Simulation summary

Hf4CN3 in C2/m, C2/m ordered phase, 42% dissimilar pairs; PET-OMAD-S (machine-learned potential); energy relative to the C2/m order with 46% unlike pairs 4.817 meV/atom